1. precursor complex in the gas-phase ligand metathesis of WH2F4 with BH3 giving WH3F3 and BH2F, 2S+1 = 1: ωB97X-D3(BJ) W-F distance (bond that the reaction breaks) 1.83 Å, W-F Mayer bond order (bond that the reaction breaks) 1.12, B-H distance (bond that the reaction breaks) 1.30 Å, B-H Mayer bond order (bond that the reaction breaks) 0.51, W-H distance (bond that the reaction forms) 1.88 Å, W-H Mayer bond order (bond that the reaction forms) 0.43